Computed values

crystal	symmetry	system	method	calculated bandgap [eV]	measured
ordered ZnSe0.5S0.5	P-4m2	(001) in-plane biaxial strain of +2%, no out-of-plane cell relaxation	DFT (PBE)	1.52	-
TaNb2B2	P4/mbm	biaxially strained by +4.5% in the (001) plane	vdW-DF-C09	0.00	-
Sc2Bi2As3I3	C2/m	-	DFT (LDA)	0.00	-
ordered Ge0.75Si0.25O2	C2/m	+2.25% strain along the [100] axis, no transverse cell relaxation	DFT (PBEsol)	2.05	-
ordered Ga0.5Al0.5As0.5Sb0.5	R3m	at a pressure of 2 GPa	PBE0@PBE	1.63	-
Tl2LiScF6	Fm-3m	at a pressure of 6 GPa	HSE03	5.15	-
V3TaNb2C6	P-6	+2.4% shear strain between [11-20] and [1-100]	DFT (r2SCAN)	0.00	-
ordered Ga0.5Al0.5N	P3m1	P3m1 configuration, 12% heteroatomic pairs	RPBE+D3	2.42	-
Hf2TaNb2C5	C2/m	-	DFT (r2SCAN)	0.00	-
InGa3Al2As6	P3m1	biaxially strained by +1% in the (11-20) plane	vdW-DF-C09	0.19	-
NbOCl3 (niobium(V) oxychloride)	P-421m	-	HSE06@PBE	4.51	-
Mg2Ge3O8	P63mc	-	r2SCAN+rVV10	3.10	-
NiAl2	P-3m1	+1.5% biaxial strain in the (0001) plane, other dimensions held	DFT (PBEsol)	0.00	-
Mg2Ni	Fm-3m	-	DFT (LDA)	0.00	-
ordered Sn0.5Ge0.25Si0.25O2	Pm	-	HSE06@PBE	3.34	-
SrTiNi2Bi2	R3m	+1.6% biaxial strain in the (0001) plane, other dimensions held	DFT (PBEsol)	0.00	-
cubic BaTiO3	Pm-3m	+5.4% shear strain between [110] and [001]	GW (G₀W₀@LDA)	3.02	unstrained BaTiO3 (Pm-3m): band gap 3.41 eV (thermal gap from high-temperature equilibrium conductivity (above 600 C), conductivity minimum vs PO2)
RbF (rubidium fluoride)	Fm-3m	constrained to the CsF lattice	HSE06@PBE	6.84	unstrained RbF (phase not stated): band gap 10.3 eV (single crystal, direct)
YTaS4	C2/c	-	HSE06@PBE	1.49	-
SnS2	Imma	-	PBEsol+D3(BJ)	0.00	SnS2 (P-3m1): band gap 2.2 eV (298 K, direct)
Sr2Hf2O5Te	I422	at 2 GPa	HSE06@PBE	2.90	-
ZrSn2PtSe8	C2/m	-	hybrid DFT (HSE06)	0.71	-
ordered Ta1.5Nb0.5O5	Pm	at a pressure of 15 GPa	HSE06@PBE	4.02	-
CdCrO4 (cadmium(II) chromate)	I41/amd	-	DFT (PBEsol)	2.07	-
ordered SrZr0.5Hf0.5O3	Pmm2	constrained to the Sr2ZrTiO6 lattice	WC	3.64	-
Cd5HgTe6	P-3m1	-	DFT (LDA)	0.00	-
AuCuSn8	C222	-1.2% biaxial strain in the (100) plane	DFT (r2SCAN)	0.00	-
10H-ZnS	P63mc	+0.5% biaxial strain in the (0001) plane	HSE06@PBE	3.36	unstrained ZnS (cubic, F-43m): band gap 3.68 eV (298 K)
AgAlTe2 (silver aluminium telluride)	I-42d	biaxially strained by +0.8% in the (001) plane	HSE06@PBE	1.83	unstrained AgAlTe2 (I-42d): band gap 2.27 eV
Hf4C3N	R-3m	biaxially strained by +1% in the (0001) plane	DFT (r2SCAN)	0.00	-
ZnCdTa2O7	Imma	-	DFT (r2SCAN)	2.39	-
Zn5Se3Te2	Imm2	-	PBE+U	1.09	-